Simulation summary

titanium trialuminide (space group I4/mmm), off-stoichiometric, +0.2 at.% Al, Strukturbericht D0_22
functional: r²SCAN + transition-state theory with r²SCAN vibrations
remark: this method missed its lab check on diffusion in compounds; a lower path may exist
Ea(Df.u., ∥ c, 300 °C) for net transport of whole formula units, non-tracer: 4.82 eV
log10 Dc of whole formula units (Dc in cm²/s, net transport along c, not tracer) at 100 °C: -65.8
log10 Dc of whole formula units (Dc in cm²/s, net transport along c, not tracer) at 300 °C: -43.2
log10 Dc of whole formula units (Dc in cm²/s, net transport along c, not tracer) at 400 °C: -36.9
pre-exponential term of the formula-unit diffusion coefficient for net transport in the c direction (not a tracer diffusivity): 0.1 cm²/s
c-axis activation volume for net diffusive transport of whole formula units (not tracer diffusion): 1.21 atomic volumes

Rh₂Si (space group Pnma), off-stoichiometric, +0.2 at.% Si
functional: PBEsol + transition-state theory with r²SCAN vibrations
remark: the same calculation in r2SCAN missed its lab check on diffusion in compounds; a lower path may exist
activation energy for net-transport (non-tracer) diffusion of whole formula units along the b axis at 300 °C: 1.49 eV
base-10 logarithm of the formula-unit diffusion coefficient for net, non-tracer transport along [010], in cm²/s, at 100 °C: -26.6
base-10 logarithm of the formula-unit diffusion coefficient for net, non-tracer transport along [010], in cm²/s, at 300 °C: -19.3
base-10 logarithm of the formula-unit diffusion coefficient for net, non-tracer transport along [010], in cm²/s, at 400 °C: -17.4